Calculated properties

formula; space group; system; functional; frequency below which phonons contribute 50% of κ_L in 100 nm grains [cm⁻¹]; frequency below which phonons contribute 90% of κ_L in 100 nm grains [cm⁻¹]
NbSe2Br2; No. 12; at 300 K; r2SCAN+rVV10; 44; 84
Sr2BN2Br; R-3m; at 600 K; DFT-r2SCAN; 70; 144
Sr2SiSe2S2; No. 11; at 300 K; r2SCAN+rVV10; 42; 181
SrGe(BO3)2; No. 148; at 600 K; DFT-r2SCAN; 92; 289
Sr2ZnPN; No. 11; at 300 K; DFT-r2SCAN; 74; 155
CaPdF6; No. 148; at 300 K; DFT-r2SCAN; 42; 258
Zn3GaRhO6; No. 160; at 600 K; DFT-r2SCAN; 110; 223
Ba2YbBiO6; No. 148; at 300 K; DFT-r2SCAN; 101; 251
NaMnAs; No. 129; at 600 K; DFT-r2SCAN; 69; 155
MgZrPd2Bi2; No. 122; at 300 K; DFT-r2SCAN; 45; 83
LaGaOSe2; No. 29; at 300 K; DFT-r2SCAN; 58; 261
Ag2ZnF8; P21/c; at 300 K; DFT-r2SCAN; 46; 173
Ba2CuIrO6; No. 87; at 300 K; DFT-r2SCAN; 69; 197
Li3FeN2; No. 72; at 300 K; DFT-r2SCAN; 157; 358
Sr2RhF7; No. 14; at 300 K; DFT-r2SCAN; 44; 149
Ba2MnO3; No. 15; at 300 K; r2SCAN+U; 49; 189